Simulation summary

When CdGeAs₂(110) [I4̄2d]/AlInP₂(100) [P4̄m2] [zincblende (110)], coincidence cell 3 is calculated with r²SCAN+rVV10, the work of separation W_sep is 0.95 J m-2, the d_min across the interface is 2.33 angstrom and the interface dipole energy is -0.15 eV.
We ran r²SCAN+rVV10 with HSE06 band edges on ScF₃(110) [Pm3̄m] with a Mg₂Ge(111) [Fm3̄m] overlayer and found that its VBO (Mg₂Ge − ScF₃) is 6.73 eV and its CBO (Mg₂Ge − ScF₃) is -1.65 eV.
We ran r²SCAN+rVV10 with HSE06 band edges on MgNb₂O₆(100) [Pbcn] with a Li₂O(111) [Fm3̄m] overlayer and found that its VBO (Li₂O − MgNb₂O₆) is 1.54 eV and its CBO (Li₂O − MgNb₂O₆) is 3.03 eV.
When Pt(001) on SnO2(101) (rutile structure) is calculated with r²SCAN+rVV10 with HSE06 band edges, the n-type SBH is 0.35 eV.
We ran r²SCAN+rVV10 on P42/mnm V8N(210) on P63/mmc V2AlC(0001) and found that its ideal work of separation is 5.11 J m-2, its minimum atom–atom distance between film and substrate is 2.33 angstrom and its work function of V₈N minus that of V₂AlC is -0.71 eV.
When an As(011̄2) contact to ML h-BN is calculated with r²SCAN+rVV10 with HSE06 band edges, the n-type SBH is 3.242 eV and the p-type SBH is 2.379 eV.
We ran r²SCAN+rVV10 with HSE06 band edges on WSSe on WSe2 and found that its CBO (WSSe − WSe₂) is 0.194 eV.
When a Ni₂Si/Si(001) Schottky junction, with interfacial Al is calculated with r²SCAN with HSE06 band edges (remark: this method failed its lab check), the n-type SBH is 0.58 eV and the p-type SBH is 0.54 eV.